DFT results

crystal & symmetry & system & method & γ$_{surf}$ [J/m^2] \\
\hline
trigonal Zr$_3$W$_2$C$_4$(10$\bar{1}$3) slab & P$\bar{3}$m1 & - & r2SCAN meta-GGA & 1.56 \\
ZrMoC2 & P63/mmc & (10-12) surface & r2SCAN meta-GGA & 2.46 \\
Sb2O(SO4)(TeO3) & P-1 & (101) surface & r2SCAN meta-GGA & 0.45 \\
L12 Pd3Sn & Pm-3m & (221) surface & r2SCAN meta-GGA & 1.43 \\